Computed values

Formula, System, Method, Remark, Result
Ge vacancy with added 2 H near the interface of pseudomorphic Si0.5Ge0.5 on Si(001), "located in Si0.5Ge0.5, interface 1 at a distance of 3.5 Å", hybrid DFT (HSE06), one site in one model; this method missed its lab check, "Fermi-contact term A_iso for Ge-73, atom of highest spin density, q = -1 -207.3 MHz"
SiO2/Si0.75Ge0.25(001) strained to Si, "Si dangling bond (backed by two Si and one Ge, a model of the Pb1 centre) with added O near the interface, located in Si0.75Ge0.25, interface 1 at a distance of 1.0 Å", hybrid DFT (HSE06), one site in one model; the passivant also bonds to other atoms; its rebonding leaves an atom further out short of a bond; its depth differs with its charge; this method missed its lab check, "Fermi-contact term A_iso for Ge-73, atom of highest spin density, q = 0 -129.0 MHz"